DFT results

rev-vdW-DF2 predicts that Ta3Nb3Co7 (R3m) has a density of electronic states g(E) within roughly 0.4 eV on either side of the Fermi level of 1.214 states/eV per atom.